Simulation summary

With DFT (r2SCAN), we obtain for ordered Si0.875Ge0.125 (No. 8) a mixing energy relative to Si and Ge in the P63/mmc structure of 4.572 meV per atom.